compound	system	functional	remark	result
bare Cu(111)	reaction [C4H6O2]H* + RuO4 → [C4H6O2]ORuO2(OH)* at a full inhibitor layer of butanoic acid (bound by nPrCOOH → C4H7O2* + ½ H2; 6.1 per nm²), 1.48 nm² cell, gas at 10 Pa	transition-state theory on optB88-vdW//r2SCAN+rVV10	not checked against measurements; an unconfirmed saddle; the adsorbed precursor is ionized, so this holds only at about one per cell; with estimated vibrations	log10 of the net rate per site in s⁻¹ at 150 °C, for this reaction in the absence of competing ones -6.6; log10 of the net rate per site in s⁻¹ at 250 °C, for this reaction in the absence of competing ones -5.4; log10 of the net rate per site in s⁻¹ at 350 °C, for this reaction in the absence of competing ones -4.5
a-SiO$_2$ with an OH site density of 4.1 sites/nm²	reaction O-H* + MoCl5 → O-MoCl4* + HCl at a full inhibitor layer of (tert-butyl)(dimethylamino)dimethylsilane (bound by SiMe2(tBu)(NMe2) + H* → SiC6H15* + C2H7N; 2.1 per nm²), supercell area 1.45 nm², p$_{gas}$ = 10 Pa	transition-state theory on r2SCAN+rVV10	not checked against measurements; one patch of a glass that a learned potential made; the slab has a lower form; with estimated vibrations	log10 of the net rate per site in s⁻¹ at 250 °C, for this reaction in the absence of competing ones -7.4; log10 of the net rate per site in s⁻¹ at 400 °C, for this reaction in the absence of competing ones -6.1; log10 of the net rate per site in s⁻¹ at 550 °C, for this reaction in the absence of competing ones -5.2
bare Ru(0001)	reaction [C6H17N2Si]* + Hf(NEtMe)4 → NEtMe* + [C6H17N2Si]Hf(NEtMe)3* (Hf(NEtMe)4 = tetrakis(ethylmethylamido)hafnium) at a full inhibitor layer of bis(dimethylamino)dimethylsilane (bound by SiMe2(NMe2)2 → SiC6H17N2* + ½ H2; 1.9 per nm²), 1.57 nm² cell, gas at 10 Pa	transition-state theory on optB88-vdW//r2SCAN+rVV10	not checked against measurements; from a constrained structure, not a true saddle; the final products' energy is unknown; with estimated vibrations	log10 of the net rate per site in s⁻¹ at 150 °C, for this reaction in the absence of competing ones -32.2; log10 of the net rate per site in s⁻¹ at 250 °C, for this reaction in the absence of competing ones -27.4; log10 of the net rate per site in s⁻¹ at 350 °C, for this reaction in the absence of competing ones -24.1
amorphous Si$_3$N$_4$ film surface with NH$_2$ and NH site densities of 4.3 and 4.3 nm⁻², respectively	reaction N-H* + HfCp(NMe2)3 → N-Hf(C5H5)(NMe2)2* + HNMe2 (HfCp(NMe2)3 = (cyclopentadienyl)tris(dimethylamido)hafnium) at a full inhibitor layer of butylamine (bound by BuNH2 → C4H11N*; 1.7 per nm²), supercell area 1.16 nm², p$_{gas}$ = 10 Pa	transition-state theory on optB88-vdW//r2SCAN+rVV10	not checked against measurements; a spectator ligand has slipped on or left its metal; an unconfirmed saddle; its edge-sharing tetrahedra may be unusually reactive; one patch of a glass that a learned potential made; the separated products may be too high; the slab has a lower form; with estimated vibrations	log10 of the net rate per site in s⁻¹ at 150 °C, for this reaction in the absence of competing ones -3.3; log10 of the net rate per site in s⁻¹ at 250 °C, for this reaction in the absence of competing ones -3.4; log10 of the net rate per site in s⁻¹ at 350 °C, for this reaction in the absence of competing ones -3.7
a-HfO$_2$ with an OH site density of 6.7 sites/nm²	reaction O-H* + Ru(dmbd)(CO)3 → O-Ru(CO)3(dmbd·H)* (Ru(dmbd)(CO)3 = tricarbonyl(2,3-dimethylbutadiene)ruthenium), supercell area 1.19 nm², p$_{gas}$ = 10 Pa	transition-state theory on ωB97M-V//r2SCAN+rVV10	r2SCAN+rVV10 missed its lab check on sticking probabilities; a lower path may exist; one patch of a glass that a learned potential made; the product can fall back, so it assumes a further step that takes 1 s; with estimated vibrations	log10 of the net rate per site in s⁻¹ at 150 °C, for this reaction in the absence of competing ones -14.3; log10 of the net rate per site in s⁻¹ at 250 °C, for this reaction in the absence of competing ones -14.3; log10 of the net rate per site in s⁻¹ at 350 °C, for this reaction in the absence of competing ones -14.3; log10 of the net rate per site in s⁻¹ at 450 °C, for this reaction in the absence of competing ones -14.3
bare W(110)	reaction Si2Cl6 → Si(SiCl3)Cl2* + Cl* at a full inhibitor layer of aniline (bound by aniline → C6H6N* + ½ H2; 2.0 per nm²), 1.48 nm² cell, gas at 10 Pa	transition-state theory on rev-vdW-DF2//r2SCAN+rVV10	not checked against measurements; from a constrained structure, not a true saddle; other bonds change too; the product can fall back, so it assumes a further step that takes 1 s; with estimated vibrations	log10 of the net rate per site in s⁻¹ at 250 °C, for this reaction in the absence of competing ones -0.5; log10 of the net rate per site in s⁻¹ at 400 °C, for this reaction in the absence of competing ones -0.5; log10 of the net rate per site in s⁻¹ at 550 °C, for this reaction in the absence of competing ones -1.4
clean TiN(100)	reaction Mo(PhEt)2 → Mo(PhEt)* + PhEt* (Mo(PhEt)2 = bis(ethylbenzene)molybdenum) at a full inhibitor layer of butanethiol (bound by BuSH → C4H9S* + ½ H2; 5.6 per nm²), less one molecule per cell,, supercell area 1.78 nm², p$_{gas}$ = 10 Pa	transition-state theory on r2SCAN+rVV10	not checked against measurements; a structure isn't fully relaxed; from a constrained structure, not a true saddle; its electronic state is in doubt; the final products' energy is unknown; the inhibitors move aside, over an unknown barrier; the reference layer relaxed to a lower form; with estimated vibrations	log10 of the net rate per site in s⁻¹ at 150 °C, for this reaction in the absence of competing ones -93.6; log10 of the net rate per site in s⁻¹ at 250 °C, for this reaction in the absence of competing ones -76.1; log10 of the net rate per site in s⁻¹ at 350 °C, for this reaction in the absence of competing ones -64.2
amorphous Al2O3 with 7.2 OH per nm²	reaction O-[C4H12NSi]* + AlMe2(OiPr) → O-AlMe(OiPr)* + [C4H12NSi]Me (AlMe2(OiPr) = isopropoxodimethylaluminium) at a full inhibitor layer of bis(dimethylamino)dimethylsilane (bound by SiMe2(NMe2)2 + H* → SiC4H12N* + C2H7N; 1.8 per nm²), 1.11 nm² cell, gas at 10 Pa	transition-state theory on r2SCAN+rVV10	not checked against measurements; one patch of a glass that a learned potential made; the slab has a lower form; with estimated vibrations	log10 of the net rate per site in s⁻¹ at 150 °C, for this reaction in the absence of competing ones -19.3; log10 of the net rate per site in s⁻¹ at 250 °C, for this reaction in the absence of competing ones -13.2; log10 of the net rate per site in s⁻¹ at 350 °C, for this reaction in the absence of competing ones -10.4